* gas-phase reaction SnH3(NEtMe) → SnH2(NEtMe) + H: a collision-limit estimate on ωB97M(2)//PBE0-D3(BJ) (remark: not checked against measurements) upper limit of log10 k∞ (k∞ in s⁻¹) at 200 °C -16.5, upper limit of log10 k∞ (k∞ in s⁻¹) at 300 °C -10.7, upper limit of log10 k∞ (k∞ in s⁻¹) at 400 °C -6.6
* bare (111) face of copper, reaction CoCp2 → C10H9Co* + H* (by C-H scission; CoCp2 = bis(cyclopentadienyl)cobalt) at a full inhibitor layer of acetylacetone (enol) (bound by Hacac → C5H7O2* + ½ H2; 2.7 per nm²), 1.48 nm² supercell, gas pressure 10 Pa: transition-state theory on optB88-vdW//r2SCAN+rVV10 (remark: not checked against measurements; assumes that the H is carried off; the inhibitors move aside, over an unknown barrier; with estimated vibrations) base-10 logarithm of the per-site net rate in s⁻¹ at 150 °C, assuming no competing reactions -11.5, base-10 logarithm of the per-site net rate in s⁻¹ at 250 °C, assuming no competing reactions -9.6, base-10 logarithm of the per-site net rate in s⁻¹ at 350 °C, assuming no competing reactions -8.2